Computed values

Formula & Symmetry & Theory & Im ε_inter at ħω = 0.5 eV & Im ε_inter at ħω = 0.75 eV & Im ε_inter at ħω = 1 eV & Im ε_inter at ħω = 1.25 eV & Im ε_inter at ħω = 1.5 eV & Im ε_inter at ħω = 2 eV \\
\hline
orthorhombic ZrV2P & Cmcm & r²SCAN & 40 & 38 & 34 & 32 & 29 & 22 \\